Calculated properties

r2SCAN+U predicts that FeTi7F24 (P-1) has a largest atomic moment of 3.48 μB, a magnetisation of 0.26 T and a lead of parallel spins over the best other order of 2 meV per magnetic atom.
r2SCAN gives rhombohedral cerium tantalum oxide (Ce$_{6}$TaO$_{12}$) (No. 148) a volume of 15.2 Å³ per atom.